Computed values

With RPBE + Boltzmann transport with electron-phonon scattering, we obtain for gamma2′-AuCd (lattice parameters b < a < c) (remark: the same calculation in r2SCAN missed its lab check on Hall coefficients for a constant mean free path; may not be converged) an ordinary Hall coefficient R0 at 295 K in a weak field parallel to a (negative for electron-like carriers) of -0.185 ×10⁻¹⁰ m³/C, a low-field Hall coefficient R0 for H ∥ b at T = 295 K of -0.144 ×10⁻¹⁰ m³/C, a normal Hall coefficient at 295 K in a weak magnetic field parallel to c (negative for n-type conduction) of -0.004 ×10⁻¹⁰ m³/C, an orientationally averaged weak-field ordinary Hall coefficient at 295 K of -0.111 ×10⁻¹⁰ m³/C and a phonon-limited Hall mobility at 295 K from direction-averaged transport coefficients of 1.1 cm²/Vs. Calculations on half-Heusler MgCuSb [F4̄3m] with RPBE + Boltzmann transport with electron-phonon scattering (remark: the same calculation in r2SCAN missed its lab check on Hall coefficients for a constant mean free path) yield a low-field ordinary Hall constant at 295 K (positive if hole-like) of 5.05 ×10⁻¹⁰ m³/C and a phonon-limited Hall mobility μH at 295 K of 24 cm²/Vs. With PBEsol + Boltzmann transport with a constant relaxation time, we obtain for HfSiSe [P4/nmm] (crystal structure from r2SCAN) (remark: the same calculation in r2SCAN missed its lab check on Hall coefficients for a constant mean free path; so anisotropic that a polycrystal's value can lie far from the mean) an ordinary Hall coefficient R0 at 295 K in a weak field parallel to a (negative for electron-like carriers) of -15.5 ×10⁻¹⁰ m³/C, a normal Hall coefficient at 295 K in a weak magnetic field parallel to c (negative for n-type conduction) of 3.35 ×10⁻¹⁰ m³/C and an orientationally averaged weak-field ordinary Hall coefficient at 295 K of -9.22 ×10⁻¹⁰ m³/C. Calculations on NaGe₆As₆ [C2/m] (r2SCAN-relaxed structure, b < c < a) with r²SCAN + Boltzmann transport with a constant relaxation time (remark: this method missed its lab check on Hall coefficients for a constant mean free path; a component's sign depends on the scattering that is assumed; so anisotropic that a polycrystal's value can lie far from the mean) yield an orientationally averaged weak-field ordinary Hall coefficient at 295 K of -8.46 ×10⁻¹⁰ m³/C. With HSE06 + Boltzmann transport with a constant relaxation time, we obtain for LaPdSb2 [P4/nmm] (r2SCAN structure) (remark: the same calculation in r2SCAN missed its lab check on Hall coefficients for a constant mean free path; without dispersion, so weakly bound layers or chains may lie too far apart; the mean Hall coefficient's sign depends on the scattering that is assumed; so anisotropic that a polycrystal's value can lie far from the mean) an ordinary Hall coefficient R0 at 295 K in a weak field parallel to a (negative for electron-like carriers) of -0.516 ×10⁻¹⁰ m³/C, a normal Hall coefficient at 295 K in a weak magnetic field parallel to c (negative for n-type conduction) of 0.363 ×10⁻¹⁰ m³/C and an orientationally averaged weak-field ordinary Hall coefficient at 295 K of -0.223 ×10⁻¹⁰ m³/C. With r²SCAN + Boltzmann transport with a constant relaxation time, we obtain for C15 LaOs2 [Fd-3m] (r2SCAN structure) (remark: this method missed its lab check on Hall coefficients for a constant mean free path) a low-field ordinary Hall constant at 295 K (positive if hole-like) of 1.93 ×10⁻¹⁰ m³/C. With r²SCAN with spin–orbit coupling + Boltzmann transport with a constant relaxation time, we obtain for La₃Ni₄Si₄ [Immm] (crystal structure from r²SCAN, cell edges a, b, c in order of increasing length) (remark: the same calculation in r2SCAN missed its lab check on Hall coefficients for a constant mean free path; a component's sign depends on the scattering that is assumed) an ordinary Hall coefficient R0 at 295 K in a weak field parallel to a (negative for electron-like carriers) of 1.87 ×10⁻¹⁰ m³/C, a low-field Hall coefficient R0 for H ∥ b at T = 295 K of 4.70 ×10⁻¹⁰ m³/C, a normal Hall coefficient at 295 K in a weak magnetic field parallel to c (negative for n-type conduction) of -1.38 ×10⁻¹⁰ m³/C and an orientationally averaged weak-field ordinary Hall coefficient at 295 K of 1.73 ×10⁻¹⁰ m³/C. With r²SCAN with spin–orbit coupling + Boltzmann transport with a constant relaxation time, we obtain for ThCr2Si2-type SrPd₂Sb₂ [I4/mmm] (crystal structure from r2SCAN) (remark: the same calculation in r2SCAN missed its lab check on Hall coefficients for a constant mean free path) an ordinary Hall coefficient R0 at 295 K in a weak field parallel to a (negative for electron-like carriers) of 1.68 ×10⁻¹⁰ m³/C, a normal Hall coefficient at 295 K in a weak magnetic field parallel to c (negative for n-type conduction) of -0.932 ×10⁻¹⁰ m³/C and an orientationally averaged weak-field ordinary Hall coefficient at 295 K of 0.807 ×10⁻¹⁰ m³/C.